First-principles data

crystal, space group, system, method, result
tetragonal B2Fe5Si (103), I4/mcm, -, r2SCAN meta-GGA, surface energy γ 2.48 J/m^2
CrB-type vanadium monoboride (130), -, -, r2SCAN meta-GGA, surface energy γ 4.06 J/m^2
triclinic Li2NiO8W2, P-1, -, r2SCAN+U, bulk modulus B 126 GPa
Cs2TaCl4F2, C2/m, -, r2SCAN+rVV10, bulk modulus B 13 GPa
rhombohedral Co15Ti2Y2, R-3m, -, r2SCAN+DMFT at 600 K with a fixed double counting, relative resistivity variation (assumed scattering rate 1/τ → 0.1/τ) 27 %; paramagnetic DMFT electronic thermal conductivity at 600 K 16.3 W m⁻¹ K⁻¹
TlSe-type InGaTe2, I4/mcm, -, r2SCAN+rVV10, degree of current spin polarization (negative when minority-spin dominated) 0.00 %; r.m.s. velocity on the Fermi surface 2.76 10⁵ m/s; lowest Drude plasma frequency in any crystal direction 0.39 eV; resistivity–mean free path product 429.8 10⁻¹⁶ Ω m²; ρλ along the best axis 336.0 10⁻¹⁶ Ω m²; worst-axis ρλ product 972.4 10⁻¹⁶ Ω m²
orthorhombic AgInMg2S4, Pmn2_1, temperature: 300, r2SCAN meta-GGA, "maximum directional lattice thermal conductivity at 300 K from the Boltzmann transport equation with r2SCAN 2.87 W m⁻¹ K⁻¹; average lattice thermal conductivity κ_L at 300 K without isotope scattering (Boltzmann transport equation, r2SCAN) 2.48 W m⁻¹ K⁻¹; τ_4ph⁻¹/τ_tot⁻¹ for heat-carrying modes (r2SCAN-BTE, T = 300 K) 21.1 %; thermal-conductivity-weighted median phonon mean free path at 300 K from r2SCAN BTE calculations 77.8 nm; κ_ph,a (300 K, r2SCAN BTE) 2.87 W m⁻¹ K⁻¹; phonon thermal conductivity along b at 300 K from r²SCAN Boltzmann transport calculations 2.04 W m⁻¹ K⁻¹"
tetragonal Ge3Nb5, -, -, r2SCAN meta-GGA, degree of current spin polarization (negative when minority-spin dominated) 0.00 %; lowest Drude plasma frequency in any crystal direction 2.75 eV; highest Drude plasma frequency along any direction 2.84 eV; resistivity–mean free path product 22.4 10⁻¹⁶ Ω m²; ρλ along the best axis 20.8 10⁻¹⁶ Ω m²; worst-axis ρλ product 26.6 10⁻¹⁶ Ω m²
tetragonal CMg2Ni4, I4_1/amd, -, r2SCAN meta-GGA, total magnetic moment per atom 0.00 μ_B/atom
rhombohedral Al2As2O7Sr, R32, -, HSE06 hybrid DFT, total magnetic moment per atom 0.00 μ_B/atom
tetragonal cadmium diarsenide, I4_122, -, r2SCAN+rVV10, V/N 24.9 Å³/atom
triclinic Bi3O7Sb, P-1, gap: G0W0, "MPB, on r2SCAN with the gap of G0W0@r2SCAN", short-wavelength limit of anomalous group-velocity dispersion in a waveguide 625 nm
orthorhombic O12Sb4Sn, Pbcn, -, PBE0, PBE0 band gap 3.91 eV
tetragonal lanthanum oxide fluoride, -, -, r2SCAN meta-GGA, rigidity modulus 52 GPa; Young's modulus of elasticity 135 GPa
Nb3B4, Immm, -, r2SCAN meta-GGA, plasmonic figure of merit −ε′/ε″ at 633 nm 0.00; reflectance contrast between polarisations at 633 nm 3 points; imaginary part of the interband dielectric function averaged over 800–2500 nm 33.3; mean absorption cross section per unit volume of a small sphere in water at wavelengths from 700 to 1350 nm 5.6 μm² per μm³; mean absorption cross section per unit volume of a small sphere in water at wavelengths from 400 to 700 nm 13.7 μm² per μm³
rhombohedral As3Te2, R-3m, gap: HSE06, "Meep, on r2SCAN+rVV10", mask's best-focus shift between two pitches 15.7 nm; photomask dense-line image contrast 93.8 %